First-principles data

| Formula | Space group | Theory | Result |
|---|---|---|---|
| CaGeP2 | I-42d | r2SCAN | germanium 4s occupation number per atom 1.2; Ge 4s-band center vs. VBM (occupied states) -10.34 eV; germanium 4p occupation number per atom 2.5; phosphorus 3p occupation number per atom 4.1; P 3p-band center vs. VBM (occupied states) -2.75 eV |
| monoclinic Ba6BiTe2I3 | C2/m, no. 12 | r²SCAN+rVV10 | barium 5p occupation number per atom 6.0; Ba 5p-band center vs. E_F (occupied states) -15.03 eV; bismuth 6s occupation number per atom 1.8; Bi 6s-band center vs. E_F (occupied states) -10.53 eV; bismuth 6p occupation number per atom 5.0; Bi 6p-band center vs. E_F (occupied states) -2.03 eV |